Simulation summary

Within transition-state theory on optB88-vdW//r2SCAN+rVV10 (no better than guessing on published processes), the initial uptake of bis(ethylcyclopentadienyl)ruthenium with no inhibitor on bare Ru(0001) versus amorphous Si3N4 with 4.3 F and 4.3 NH per nm² (precursor at 10 Pa) (remark: r2SCAN+rVV10 missed its lab check on sticking probabilities; first steps on ideal surfaces, not a film's selectivity; one patch of a glass that a learned potential made; the slab has a lower form; this approach missed its lab check on selectivity; uptake on Ru(0001) may be too high) is found to have a decadic logarithm of the precursor uptake rate on Ru(0001) divided by that on fluorinated Si3N4 at 250 °C of 19.0 and a decadic logarithm of the precursor uptake rate on Ru(0001) divided by that on fluorinated Si3N4 at 350 °C of 15.9.